DFT results

With GGA-PBEsol, we obtain for BaPbTi2O6 (Pmm2) (+0.8% biaxial strain in the (010) plane) (remark: doubtful) a harmonic mean of the directional hole effective masses of 1.046 m₀.

Calculations on ilmenite NbNaO3 with GLLB-SC (remark: doubtful) yield a harmonic mean of the directional hole effective masses of 3.204 m₀.

With revPBE, we obtain for HP3-SiS2 a calculated minimum direct energy gap of 3.337 eV.

Calculations on Sn2ZrS6 (P-3m1) with PBE+D3(BJ) yield a volume of 22.3 Å³ per atom.

With rSCAN, we obtain for rock-salt NaBr (Fm-3m, cubic) (external pressure of 3 GPa) an electron band mass of 0.31 m₀.

Calculations on Pd2Pt2Ru3Mn (Pmmm, orthorhombic) with GGA-PBEsol (remark: not the ground state) yield a calculated energy band gap of 0.00 eV.

With GGA-PBE, we obtain for NbTaO5 (Pm, monoclinic) (uniaxially strained by +2% along [100]) a calculated energy band gap of 1.97 eV.

With GGA-PBE, we obtain for ordered Na2AuSb0.5As0.5 (Amm2, orthorhombic) ((100)-plane biaxial strain: -1.5%) a volume of 24.5 Å³ per atom.

Calculations on Ti2Si3C5 (P3m1, trigonal) (uniaxially strained by +1% along [0001]) with r²SCAN (remark: doubtful: it includes the strain energy of another functional's geometry) yield an energy difference ΔE with respect to the unstrained lattice of 0.365 meV atom⁻¹.

With GGA-PBE, we obtain for fluorite-type CuAl2 (Fm-3m, cubic) (+3% biaxial (001) strain at constant perpendicular cell length) a density of electronic states g(E) within roughly 0.2 eV on either side of the Fermi level of 0.305 states/eV per atom, a Fermi-surface average of v_F of 10.94 10⁵ m/s, an energy difference ΔE with respect to the unstrained lattice of 17.07 meV atom⁻¹ and an average in-plane stress (σ_xx + σ_yy)/2 (tensile > 0) of 5.610 GPa.

In experiments on Cu2O (Pn-3m), the band gap is 2.17 eV (cuprite). With HSEsol, we obtain for Cu2O (Pn-3m, cubic) a calculated minimum direct energy gap of 2.048 eV.

Calculations on PdCo2RuGe2 (P-6m2) (at 20 GPa) with BLYP yield a magnetization M of 0.00 μB per atom.

With LDA, we obtain for GaBNAs (P-6m2, hexagonal) (uniaxially strained by -1% along [11-20]) (remark: without LO-TO splitting) a maximum zone-center phonon frequency (no LO-TO splitting) of 938 1/cm.

Calculations on ordered InAl0.5Ga0.5O3 (R3, rhombohedral) with GLLB-SC yield an electron band mass of 0.28 m₀.

With GGA-PBEsol, we obtain for a two-dimensional structure of NbAlAs2I2 (remark: doubtful) an ionisation energy of 5.69 eV.

With PET-OMAD-S (machine-learned potential), we obtain for ordered SnS0.75Te0.25 (R-3m, rhombohedral) a lowest zone-center optical phonon frequency (negative if imaginary) of 27.74 1/cm.